Calculated properties

ScSb3Te6 [#166] / r2SCAN+rVV10 / volumetric mass density: 6.03 g cm⁻³ / signed distance to the hull of all other phases (positive above): 8 meV per atom / cohesive energy per atom: 3.21 eV per atom
Y2MgIr2 [Immm] / DFT (r2SCAN) / volumetric mass density: 9.33 g cm⁻³ / signed distance to the hull of all other phases (positive above): -29 meV per atom / cohesive energy per atom: 5.64 eV per atom / N(EF): 0.46 per eV per atom
Mg18Zn8WO27 [#166] / DFT (r2SCAN) / volumetric mass density: 5.03 g cm⁻³ / signed distance to the hull of all other phases (positive above): 120 meV per atom / cohesive energy per atom: 4.77 eV per atom / N(EF): 0.03 per eV per atom
Pt5HgP [P4/mmm] / DFT (r2SCAN) / volumetric mass density: 18.00 g cm⁻³ / signed distance to the hull of all other phases (positive above): -5 meV per atom / cohesive energy per atom: 4.86 eV per atom / N(EF): 0.39 per eV per atom
YCo2Ge2 [#139], non-spin-polarized / DFT (r2SCAN) / volumetric mass density: 7.53 g cm⁻³ / N(EF): 0.467 per eV per atom
SrLaCuSe3 [#62] / DFT (r2SCAN) / volumetric mass density: 5.76 g cm⁻³ / signed distance to the hull of all other phases (positive above): 12 meV per atom / cohesive energy per atom: 4.69 eV per atom
KAg2NbSe4 [#40] / r2SCAN+rVV10 / volumetric mass density: 4.74 g cm⁻³ / signed distance to the hull of all other phases (positive above): 20 meV per atom / cohesive energy per atom: 3.83 eV per atom
LaOS [Cmce] / r2SCAN+rVV10 / volumetric mass density: 5.35 g cm⁻³ / signed distance to the hull of all other phases (positive above): -1 meV per atom / cohesive energy per atom: 6.33 eV per atom
HfTi2Mn [#216] / DFT (r2SCAN) / volumetric mass density: 7.67 g cm⁻³ / signed distance to the hull of all other phases (positive above): 71 meV per atom / cohesive energy per atom: 4.75 eV per atom / N(EF): 0.72 per eV per atom
KPb2(CO3)2F [#194] / r2SCAN+rVV10 / volumetric mass density: 5.94 g cm⁻³ / signed distance to the hull of all other phases (positive above): -10 meV per atom / cohesive energy per atom: 5.18 eV per atom [measured: density = 5.807 g/cm³ (X-ray density)]
YAlSe3 [#14] / r2SCAN+rVV10 / volumetric mass density: 4.41 g cm⁻³ / signed distance to the hull of all other phases (positive above): 50 meV per atom / cohesive energy per atom: 4.78 eV per atom
Ti2CuSb3 [#115] / DFT (r2SCAN) / volumetric mass density: 7.31 g cm⁻³ / signed distance to the hull of all other phases (positive above): 70 meV per atom / N(EF): 0.61 per eV per atom